DFT results

cubic Al₃Sc (Pm3̄m), brittle cleavage parallel to the (110) crystallographic plane, L12 structure, cut between atomic planes 1.44 Å apart, with Al and Sc outermost on one side and Al on the other by DFT (r2SCAN) (remark: not checked against measurements) → relaxed work of separation W_sep in the 1×1 surface cell (both surfaces combined) 3.14 J/m^2, ideal work of separation W_sep to create two unrelaxed surfaces 3.27 J/m^2, peak tensile stress in unrelaxed cleavage 20.0 GPa, opening δ at σ_max 0.6 Å, rigid separation energy per cut bond 0.40 eV
Ti-doped m-HfO₂ (P21/c), 3.12 cat% Ti, σ = 0, single SQS configuration, Hf₃₁TiO₆₄ by r²SCAN+rVV10 → effective coordination of Ti atoms 5.9, mean bond distance of Ti to its bonded neighbours 2.017 Å, effective coordination of Hf atoms 6.7, mean bond distance of Hf to its bonded neighbours 2.125 Å, effective coordination of O atoms 3.4, mean bond distance of O to its bonded neighbours 2.122 Å